Calculated properties

formula  symmetry  case  functional  remark  mean outward shift of the defect site's first shell of neighbours [Å]  largest shift of a host atom [Å]
RbAg3Te2  P-3m1  neutral missing silver atom (v_{Ag}), supercell size: 36 atoms  HSE06 hybrid DFT  -  -0.492  0.927
RuCoCu2Al6  P3m1  neutral missing aluminum atom (v_{Al}) (site 4 of 6), supercell size: 40 atoms  r2SCAN meta-GGA  -  0.000  0.124
ScZr2Fe  P4mm  neutral Zr-on-Sc antisite, 32-atom cell  r2SCAN meta-GGA  -  -0.015  0.044
HfNi2ZnAl4  I4/mmm  neutral hafnium-on-zinc antisite (Hf_{Zn}), supercell size: 32 atoms  r2SCAN meta-GGA  -  0.047  0.136
AgCu4F8  C2/m  neutral missing copper atom (v_{Cu}) (site 1 of 2), supercell size: 26 atoms  r2SCAN meta-GGA  -  0.128  0.714
Sc3MnAl3Si2  P31m  neutral missing scandium atom (v_{Sc}), supercell size: 27 atoms  r2SCAN meta-GGA  not the ground state  -0.023  0.140
Cd5ZnSTe5  P3m1  neutral missing cadmium atom (v_{Cd}) (site 4 of 5), supercell size: 36 atoms  r2SCAN meta-GGA  -  0.091  0.368
HfTi3N  Pmn21  neutral missing titanium atom (v_{Ti}) (13-fold site), supercell size: 30 atoms  r2SCAN meta-GGA  -  0.114  0.170
Zn2In3  P63/mmc  neutral In-on-Zn antisite, 30-atom cell  r2SCAN meta-GGA  -  0.145  0.167
Mn3Se4Te2  P3m1  neutral tellurium-on-selenium antisite (Te_{Se}) (site 1 of 4), supercell size: 36 atoms  rVV10  -  0.093  0.137
La2PdAs  Cmcm  neutral palladium-on-arsenic antisite (Pd_{As}), supercell size: 32 atoms  r2SCAN meta-GGA  -  0.004  0.074
TaWMo14  P4/mmm  neutral Ta-on-Mo antisite (site 5 of 5), 32-atom cell  r2SCAN meta-GGA  -  0.024  0.032
Ti3NbGe5Si3  P2  neutral missing germanium atom (v_{Ge}) (next to 5 Ge, 2 Nb and 3 Ti), supercell size: 36 atoms  r2SCAN meta-GGA  -  -0.060  0.200
Sr3Pt4Zn4  I-42m  neutral missing platinum atom (v_{Pt}), supercell size: 33 atoms  r2SCAN meta-GGA  -  0.033  0.485
LiZr3  I4/mmm  neutral lithium-on-zirconium antisite (Li_{Zr}) (site 2 of 2), supercell size: 32 atoms  r2SCAN meta-GGA  -  -0.001  0.093
RaPdO2  Cmcm  neutral missing palladium atom (v_{Pd}), supercell size: 32 atoms  r2SCAN meta-GGA  -  0.385  0.430
HInO2  P213  neutral missing hydrogen atom (v_{H}), supercell size: 64 atoms  HSE06 hybrid DFT  -  -0.070  0.124
MgSc3Fe8  R3m  neutral missing scandium atom (v_{Sc}) (next to 12 Fe, 3 Mg and 1 Sc), supercell size: 36 atoms  r2SCAN meta-GGA  -  -0.004  0.096
Ti2Ta2Co  I4/mmm  neutral tantalum-on-cobalt antisite (Ta_{Co}), supercell size: 25 atoms  GGA-PBEsol  -  0.097  0.130
La8Rh3Co  R-3m  neutral missing lanthanum atom (v_{La}) (next to 3 Rh), supercell size: 24 atoms  r2SCAN meta-GGA  -  -0.333  0.389
TiMo3S7Se  Pm  neutral sulfur-on-molybdenum antisite (S_{Mo}) (next to 5 S and 1 Se), supercell size: 24 atoms  r2SCAN+D3(BJ)  -  0.045  0.221
Fe3Co  P4/nmm  neutral missing iron atom (v_{Fe}) (site 1 of 3), supercell size: 32 atoms  r2SCAN meta-GGA  -  -0.088  0.093
In7P6As  P1  neutral arsenic-on-phosphorus antisite (As_{P}) (site 1 of 6), supercell size: 28 atoms  GGA-PBEsol  -  0.061  0.067
KInSbH  R3m  neutral missing potassium atom (v_{K}), supercell size: 52 atoms  r2SCAN meta-GGA  -  0.129  0.135